Relaxed structures from a DFT study of AlI3 adsorbed on Al-terminated Al3Ti(110) precovered with 10.0 Cl per nm²

They can include metastable forms and reference structures, such as a clean host or a free molecule. Learned potentials proposed many of the starting structures, and made any amorphous part.

A slab (Al67Cl14I3Ti18), relaxed in rev-vdW-DF2 with the first 48 atoms held:
102
Lattice="10.842 0 0 -2.7105 12.9145 0 0 0 27.5" pbc="T T F"
Al 1.355 2.152 6
Al 4.066 2.152 6
Al 6.776 2.152 6
Al 9.487 2.152 6
Al -1.355 6.457 6
Al 1.355 6.457 6
Al 4.066 6.457 6
Al 6.776 6.457 6
Al -1.355 10.762 6
Al 1.355 10.762 6
Al 4.066 10.762 6
Al 6.776 10.762 6
Al 0 0 7.355
Ti 2.711 0 7.355
Al 5.421 0 7.355
Ti 8.132 0 7.355
Ti 0 4.305 7.355
Al 2.71 4.305 7.355
Ti 5.421 4.305 7.355
Al 8.132 4.305 7.355
Al 0 8.61 7.355
Ti 2.711 8.61 7.355
Al 5.421 8.61 7.355
Ti 8.131 8.61 7.355
Al 1.355 2.152 8.71
Al 4.066 2.152 8.71
Al 6.776 2.152 8.71
Al 9.487 2.152 8.71
Al -1.355 6.457 8.71
Al 1.355 6.457 8.71
Al 4.066 6.457 8.71
Al 6.776 6.457 8.71
Al -1.355 10.762 8.71
Al 1.355 10.762 8.71
Al 4.066 10.762 8.71
Al 6.776 10.762 8.71
Ti 0 0 10.066
Al 2.711 0 10.066
Ti 5.421 0 10.066
Al 8.132 0 10.066
Al 0 4.305 10.066
Ti 2.71 4.305 10.066
Al 5.421 4.305 10.066
Ti 8.132 4.305 10.066
Ti 0 8.61 10.066
Al 2.711 8.61 10.066
Ti 5.421 8.61 10.066
Al 8.131 8.61 10.066
Al 4.082 2.176 11.413
Al 6.761 2.173 11.414
Al 4.071 6.435 11.403
Al 1.349 6.458 11.393
Al 6.775 6.455 11.445
Al 9.479 6.481 11.428
Al -1.371 10.737 11.411
Al 6.791 10.739 11.412
Al 1.374 2.155 11.488
Al 9.474 2.152 11.486
Al 1.337 10.754 11.492
Al 4.081 10.759 11.491
Al 5.421 0.079 12.79
Ti 0.001 4.326 12.767
Ti 5.415 4.313 12.803
Al 8.131 4.335 12.785
Al 2.708 4.375 12.797
Al -0.003 8.53 12.77
Ti 2.707 8.569 12.762
Al 5.42 8.559 12.771
Ti 8.127 8.594 12.806
Al 8.135 12.825 12.791
Ti 0.003 12.901 12.776
Ti 5.423 12.912 12.777
Al 3.694 2.173 14.047
Al -0.977 10.694 14.048
Al 7.11 2.179 14.065
Al 6.437 10.715 14.059
Al 1.362 6.462 14.182
Al 4.04 6.553 14.183
Al 9.493 6.333 14.254
Al 6.764 6.443 14.271
Cl 0.031 2.964 14.819
Cl 2.71 9.925 14.803
Al 1.524 0.87 14.943
Al 9.339 0.952 14.907
Al 1.214 11.968 14.922
Al 4.233 11.974 14.912
Cl 5.389 3.271 15.249
Cl 8.154 9.59 15.251
Cl 0.028 7.298 15.915
Cl 2.674 5.293 16.017
Cl 8.1 5.607 16.013
Cl 5.341 7.282 15.97
Cl 8.114 2.149 16.378
Cl 5.446 10.744 16.368
Cl -0.002 10.791 16.408
Cl 10.803 0.107 16.485
Cl 2.743 1.957 16.461
Cl 2.741 12.751 16.495
Al 2.593 5.672 18.388
I 2.619 8.179 18.62
I 0.424 4.5 18.886
I 4.716 4.484 19.035

A slab (Al67Cl14I3Ti18), relaxed in rev-vdW-DF2 with the first 48 atoms held:
102
Lattice="10.842 0 0 -2.7105 12.9145 0 0 0 27.5" pbc="T T F"
Al 1.355 2.152 6
Al 4.066 2.152 6
Al 6.776 2.152 6
Al 9.487 2.152 6
Al -1.355 6.457 6
Al 1.355 6.457 6
Al 4.066 6.457 6
Al 6.776 6.457 6
Al -1.355 10.762 6
Al 1.355 10.762 6
Al 4.066 10.762 6
Al 6.776 10.762 6
Al 0 0 7.355
Ti 2.711 0 7.355
Al 5.421 0 7.355
Ti 8.132 0 7.355
Ti 0 4.305 7.355
Al 2.71 4.305 7.355
Ti 5.421 4.305 7.355
Al 8.132 4.305 7.355
Al 0 8.61 7.355
Ti 2.711 8.61 7.355
Al 5.421 8.61 7.355
Ti 8.131 8.61 7.355
Al 1.355 2.152 8.71
Al 4.066 2.152 8.71
Al 6.776 2.152 8.71
Al 9.487 2.152 8.71
Al -1.355 6.457 8.71
Al 1.355 6.457 8.71
Al 4.066 6.457 8.71
Al 6.776 6.457 8.71
Al -1.355 10.762 8.71
Al 1.355 10.762 8.71
Al 4.066 10.762 8.71
Al 6.776 10.762 8.71
Ti 0 0 10.066
Al 2.711 0 10.066
Ti 5.421 0 10.066
Al 8.132 0 10.066
Al 0 4.305 10.066
Ti 2.71 4.305 10.066
Al 5.421 4.305 10.066
Ti 8.132 4.305 10.066
Ti 0 8.61 10.066
Al 2.711 8.61 10.066
Ti 5.421 8.61 10.066
Al 8.131 8.61 10.066
Al 4.082 2.176 11.412
Al 6.759 2.172 11.416
Al 4.072 6.43 11.425
Al -1.35 6.484 11.409
Al 1.36 6.458 11.405
Al 6.776 6.461 11.419
Al -1.372 10.74 11.412
Al 6.791 10.738 11.413
Al 1.376 2.16 11.492
Al 9.472 2.15 11.483
Al 1.334 10.754 11.489
Al 4.077 10.757 11.482
Ti 2.705 0.005 12.781
Al 5.411 0.07 12.794
Ti 0.001 4.329 12.766
Ti 5.428 4.316 12.803
Al 8.134 4.34 12.794
Al 2.711 4.38 12.791
Al 0.013 8.53 12.774
Ti 2.718 8.581 12.767
Al 5.423 8.557 12.77
Ti 8.139 8.586 12.805
Al 8.129 12.835 12.787
Ti 5.413 12.896 12.777
Al -0.964 10.703 14.043
Al 7.124 2.148 14.059
Al 3.704 2.211 14.052
Al 6.423 10.722 14.053
Al 1.359 6.44 14.226
Al 9.485 6.372 14.199
Al 6.802 6.461 14.202
Al 4.077 6.558 14.256
Cl -0.037 2.973 14.818
Cl 2.717 9.906 14.812
Al 9.311 0.857 14.945
Al 1.487 0.973 14.903
Al 4.187 11.93 14.91
Al 1.162 12.049 14.949
Cl 5.438 3.275 15.246
Cl 8.139 9.651 15.227
Cl -0.073 7.287 15.921
Cl 2.749 5.667 15.975
Cl 5.557 7.288 15.979
Cl 8.164 5.261 16.052
Cl 2.708 2.172 16.379
Cl 0.002 10.765 16.393
Cl 5.426 10.773 16.399
Cl 0.033 0.115 16.489
Cl 8.084 1.949 16.453
Cl 2.699 12.763 16.504
Al 8.259 5.565 18.438
I 8.247 8.058 18.789
I -0.409 4.38 18.874
I 6.131 4.371 19.052

A slab (Al67Cl14I3Ti18), relaxed in rev-vdW-DF2 with the first 48 atoms held:
102
Lattice="10.842 0 0 -2.7105 12.9145 0 0 0 27.5" pbc="T T F"
Al 1.355 2.152 6
Al 4.066 2.152 6
Al 6.776 2.152 6
Al 9.487 2.152 6
Al -1.355 6.457 6
Al 1.355 6.457 6
Al 4.066 6.457 6
Al 6.776 6.457 6
Al -1.355 10.762 6
Al 1.355 10.762 6
Al 4.066 10.762 6
Al 6.776 10.762 6
Al 0 0 7.355
Ti 2.711 0 7.355
Al 5.421 0 7.355
Ti 8.132 0 7.355
Ti 0 4.305 7.355
Al 2.71 4.305 7.355
Ti 5.421 4.305 7.355
Al 8.132 4.305 7.355
Al 0 8.61 7.355
Ti 2.711 8.61 7.355
Al 5.421 8.61 7.355
Ti 8.131 8.61 7.355
Al 1.355 2.152 8.71
Al 4.066 2.152 8.71
Al 6.776 2.152 8.71
Al 9.487 2.152 8.71
Al -1.355 6.457 8.71
Al 1.355 6.457 8.71
Al 4.066 6.457 8.71
Al 6.776 6.457 8.71
Al -1.355 10.762 8.71
Al 1.355 10.762 8.71
Al 4.066 10.762 8.71
Al 6.776 10.762 8.71
Ti 0 0 10.066
Al 2.711 0 10.066
Ti 5.421 0 10.066
Al 8.132 0 10.066
Al 0 4.305 10.066
Ti 2.71 4.305 10.066
Al 5.421 4.305 10.066
Ti 8.132 4.305 10.066
Ti 0 8.61 10.066
Al 2.711 8.61 10.066
Ti 5.421 8.61 10.066
Al 8.131 8.61 10.066
Al 4.085 2.172 11.411
Al 6.76 2.166 11.423
Al 4.066 6.43 11.427
Al -1.36 6.487 11.43
Al 1.353 6.458 11.41
Al 6.777 6.453 11.444
Al -1.365 10.746 11.421
Al 6.808 10.75 11.354
Al 1.376 2.161 11.489
Al 9.473 2.152 11.486
Al 1.34 10.757 11.494
Al 4.084 10.762 11.483
Ti 2.707 0.004 12.777
Al 5.423 0.064 12.8
Ti -0.004 4.332 12.774
Ti 5.42 4.319 12.807
Al 8.134 4.345 12.777
Al 2.705 4.38 12.781
Al 0.003 8.559 12.797
Ti 2.712 8.586 12.767
Al 5.412 8.55 12.758
Ti 8.126 8.6 12.798
Ti 5.42 12.903 12.803
Al 8.132 12.851 12.786
Al 6.469 10.718 13.895
Al 3.696 2.214 14.042
Al 7.141 2.184 14.072
Al -1.016 10.707 14.076
Al 1.353 6.488 14.231
Al 9.479 6.373 14.259
Al 6.77 6.472 14.28
Al 4.057 6.565 14.257
Cl -0.015 3.001 14.82
Cl 2.794 9.933 14.837
Al 1.508 0.942 14.914
Al 1.176 12.02 14.919
Al 9.326 0.896 14.956
Al 4.228 11.914 14.954
Cl 5.42 3.287 15.251
Cl 8.018 9.684 15.274
Cl 2.737 5.603 15.943
Cl 8.076 5.546 15.992
Cl -0.041 7.291 15.972
Cl 5.434 7.429 15.966
Cl -0.031 10.723 16.333
Cl 2.706 2.147 16.393
Cl 8.109 2.093 16.42
Cl 0.023 0.14 16.505
Cl 2.652 12.793 16.479
Cl 5.403 11.023 16.73
I 2.755 8.907 18.644
Al 4.826 10.283 18.985
I 6.969 9.031 19.377
I 4.546 12.506 20.098
